We ran DFT (r2SCAN) on Al1 Y2 Zn2 (Immm) and found that its interband imaginary permittivity ε″ at 0.5 eV is 48, its interband imaginary permittivity ε″ at 0.75 eV is 48, its interband imaginary permittivity ε″ at 1 eV is 39, its interband imaginary permittivity ε″ at 1.25 eV is 27, its interband imaginary permittivity ε″ at 1.5 eV is 25 and its interband imaginary permittivity ε″ at 2 eV is 15.

When Po2 Se3 (C2/m) is calculated with r2SCAN+rVV10, the interband imaginary permittivity ε″ at 3 eV is 15 and the interband imaginary permittivity ε″ at 5 eV is 1.9.

When Ba1 La3 Se4 (Cmmm) is calculated with r2SCAN+rVV10, the interband imaginary permittivity ε″ at 3 eV is 0.70 and the interband imaginary permittivity ε″ at 5 eV is 7.4.

When TiPt3Al2 (P-3m1) is calculated with DFT (r2SCAN), the interband imaginary permittivity ε″ at 3 eV is 9.1 and the interband imaginary permittivity ε″ at 5 eV is 9.7.

We ran DFT (r2SCAN) on Y6MgZn2 (Immm) and found that its interband imaginary permittivity ε″ at 0.5 eV is 81, its interband imaginary permittivity ε″ at 0.75 eV is 51, its interband imaginary permittivity ε″ at 1 eV is 37, its interband imaginary permittivity ε″ at 1.25 eV is 31, its interband imaginary permittivity ε″ at 1.5 eV is 22 and its interband imaginary permittivity ε″ at 2 eV is 12.

When Ba1 Mn2 O5 Y1 (P4/mmm) is calculated with r2SCAN+U, the interband imaginary permittivity ε″ at 3 eV is 0.50 and the interband imaginary permittivity ε″ at 5 eV is 1.3.

We ran DFT (r2SCAN) on Ga1 Si1 V6 (Pm-3) and found that its interband imaginary permittivity ε″ at 3 eV is 21 and its interband imaginary permittivity ε″ at 5 eV is 9.1.

When Pt8Si2B (C2/m) is calculated with DFT (r2SCAN), the interband imaginary permittivity ε″ at 3 eV is 12 and the interband imaginary permittivity ε″ at 5 eV is 7.0.